{"formula": "PrIrP", "sg": "I4₁md, No. 109", "xc": "r²SCAN", "mean Bader basin volume (Pr) [Å³]": 18.9, "mean Bader basin volume (Ir) [Å³]": 22.9, "mean Bader basin volume (P) [Å³]": 18.8}
{"formula": "La₂Mo₃O₁₂", "sg": "C2/c, No. 15", "xc": "r²SCAN", "mean Bader basin volume (La) [Å³]": 18.1, "mean Bader basin volume (Mo) [Å³]": 10.1, "mean Bader basin volume (O) [Å³]": 15.6}
{"formula": "C₂₀H₁₈I₂N₂O₆Pd", "sg": "P1̄, No. 2", "xc": "r²SCAN+rVV10", "mean Bader basin volume (N) [Å³]": 17.6, "mean Bader basin volume (H) [Å³]": 5.8, "mean Bader basin volume (Pd) [Å³]": 20.7, "mean Bader basin volume (C) [Å³]": 9.6, "mean Bader basin volume (O) [Å³]": 15.3, "mean Bader basin volume (I) [Å³]": 52.8}
{"formula": "Sr₂YPaN₄", "sg": "P2/m, No. 10", "xc": "r²SCAN", "mean Bader basin volume (Sr) [Å³]": 17.3, "mean Bader basin volume (Y) [Å³]": 13.5, "mean Bader basin volume (Pa) [Å³]": 17.0, "mean Bader basin volume (N) [Å³]": 16.9}